{"compound": "OH-covered a-SiO₂ with 4.1 OH nm⁻²", "system": "reaction OH* + EtSH → SEt* + H2O (surface group's replacement), lateral cell area of 1.45 nm²", "method": "ωB97M-V//r2SCAN+rVV10 with a CCSD(T) cluster correction", "remark": "not checked against measurements; one patch of a glass that a learned potential made", "activation barrier from the adsorbed state [eV]": 2.16, "saddle-point energy relative to the separated reactants [eV]": 1.42, "reverse activation barrier measured from the adsorbed final state [eV]": 1.10}
{"compound": "fluorine incorporated in place of oxygen in the amorphous InGaZnO₄ network", "system": "O site, d(Ga–O) = 1.83, 1.85 Å and d(Zn–O) = 1.96 Å in the defect-free cell", "method": "DD-PBE0", "remark": "a learned potential made the glass; not checked against measurements; one site in one model; the ion has left its site, so it's more like an interstitial near a neutral vacancy", "(+1/-1) thermodynamic transition level below the conduction band edge [eV]": -0.20}